SrTiO3-based perovskite alloy with 2 Nd on the Sr sublattice and 2 Al on the Ti sublattice per 8 formula units, one quasi-random cell, stress-free, space group Amm2, pseudocubic axes a ≤ b ≤ c; LDA (remark: not checked against measurements; functionals disagree on whether it's polar; omits the quantum motion that keeps real SrTiO3 non-polar; includes local shifts around the defects); average polar displacement of Ti along a: 0.000 angstrom; polar displacement parallel to b averaged over titanium sites: 0.001 angstrom; mean polar displacement Δ_Ti along c: 0.001 angstrom